{"formula": "BaAlGeH", "sg": "P3m1, #156", "case": "+1.5% strain along [0001], no Poisson relaxation", "xc": "DFT-PBEsol", "conduction-band effective mass [mₑ]": 0.25}
{"formula": "NpSb2", "sg": "Cmce, #64", "xc": "DFT (LDA)", "electronic DOS in a window of about ±0.4 eV centered on the Fermi energy [states/eV per atom]": 2.397, "spin polarisation in the vicinity of the Fermi level [%]": 85.09, "maximum spin magnetic moment on a single atom [μB]": 3.602, "experiment": "ordered moment = 1.9 μB (LaSb2 type, for Np)"}
{"formula": "WPd2Pt", "sg": "I4/mmm", "case": "+4.5% biaxial strain in the (001) plane", "xc": "EAM (force field)", "ΔE vs. the undeformed cell [meV atom⁻¹]": 17.22, "mean in-plane stress (negative in compression) [GPa]": 2.894}
{"formula": "Pb4Si3", "sg": "R3m, #160", "xc": "AM05", "remark": "doubtful: it includes the strain energy of another functional's geometry", "formation energy [eV per atom]": 0.43}
{"formula": "YRu3AlBi", "sg": "P-6m2, #187", "xc": "MGGAC", "computed E_gap [eV]": 0.00}
{"formula": "BaSrIr2Rh4In8", "sg": "P2/m, #10", "xc": "DFT-PBEsol", "atomic volume [Å^3/atom]": 21.5}
{"formula": "KBaSb", "sg": "P-62m", "xc": "MN12-SX", "computed E_g^dir [eV]": 1.183, "directional harmonic mean hole mass ⟨1/m_h*⟩⁻¹ [mₑ]": 0.416}
{"formula": "In6GaAs6Sb", "sg": "R3m, #160", "case": "+3.6% (0001) biaxial strain, out-of-plane dimension fixed", "xc": "DFT-r2SCAN", "ΔE vs. the undeformed cell [meV atom⁻¹]": 28.28, "mean in-plane stress (negative in compression) [GPa]": 4.075}
{"formula": "Sr3Ga2As4", "sg": "C2/m, #12", "case": "under uniaxial strain of +1% in the [010] direction", "xc": "DFT-HSE06", "remark": "doubtful", "computed E_g^dir [eV]": 0.478}
{"formula": "SiH4", "sg": "C2/c, #15", "xc": "PBEsol+D3(BJ)", "median optical transition energy [eV]": 7.718}
{"formula": "MnCoNbSi2", "sg": "I-4m2, #119", "xc": "DFT (LDA)", "remark": "not the ground state", "electronic DOS in a window of about ±0.2 eV centered on the Fermi energy [states/eV per atom]": 1.017, "spin polarisation in the vicinity of the Fermi level [%]": -49.61, "maximum spin magnetic moment on a single atom [μB]": 1.266}
{"formula": "Ga2TaSbO8", "sg": "Cmmm", "case": "at 3 GPa", "xc": "DFT-HSE06", "atomic volume [Å^3/atom]": 10.7}
{"formula": "Pb2SeS3", "sg": "Pma2, #28", "xc": "DFT-PBEsol", "formation energy [eV per atom]": -0.33}
{"formula": "Cs4MgCdSn2", "sg": "C2/m, #12", "xc": "SOGGA", "remark": "without LO-TO splitting", "highest Γ-point phonon frequency [cm-1]": 287}
{"formula": "ZnTe", "sg": "P4_2/mnm, #136", "case": "shear strain of +4.5% between the [110] and [001] directions", "xc": "Hartree-Fock", "median optical transition energy [eV]": 11.51}
{"formula": "AsCl3", "sg": "R-3, #148", "case": "external pressure of 4 GPa", "xc": "r2SCAN+D3(BJ)", "atomic volume [Å^3/atom]": 23.2}